Computed values

PBEsol predicts that Ti8Co7Ir in I4/mmm, #139 (at 12 GPa) has a theoretical bandgap energy of 0.00 eV.
PBEsol predicts that PbCd3S4 in Pm, #6 (+0.75% equibiaxial strain in (001)) has an effective mass of electrons of 0.28 m_e.
PBEsol predicts that Sr4Sn3O10 in I4/mmm, #139 has a theoretical bandgap energy of 1.82 eV.
HSE06 predicts that Ti2WP2 in P4/mbm, #127 has a theoretical bandgap energy of 0.00 eV.
DD-RSH-CAM gives Si2HCl5 in P21/c a theoretical Eg (direct) of 8.530 eV.
HSE06 predicts that YSc4Pt5 in P4/mmm (remark: doubtful) has a N(E) within ~0.2 eV of EF of 0.326 states/eV per atom.
MACE-MPA-0+D3(BJ) (machine-learned potential) predicts that C3S8 in P-1 (at 1 GPa) (remark: without LO-TO splitting) has a highest-frequency Γ mode without LO–TO splitting of 1403 cm⁻¹.
r²SCAN+D3(BJ) predicts that BiSb3S2Se2Te2 in Pm (-2.4% uniaxial strain along [100]) has a V/N of 28.8 Å^3/atom.
mBEEF gives Cs2SrSnGeTe4 in Cm, #8 (remark: doubtful: it includes the strain energy of another functional's geometry) a formation energy from the elements of -0.96 eV per atom.
PBEsol gives Co3PtNi4 in Cm, #8 a D_calc of 11.31 g/cc, an average distance from each atom to its closest neighbor of 2.445 Å, a unit-cell parameter a of 16.30 Å, a lattice parameter b of 2.530 Å, a unit-cell edge length c of 4.335 Å and a conventional unit cell angle β of 94.94 degrees.
PBEsol+D3(BJ) gives LaH2I in R-3m a minimum optical phonon frequency ω_min at the Γ point (imaginary modes negative) of 38.80 cm⁻¹.
LDA gives Cr4AgHgSe8 in F-43m, #216 (moments aligned in the same direction) a V/N of 20.6 Å^3/atom.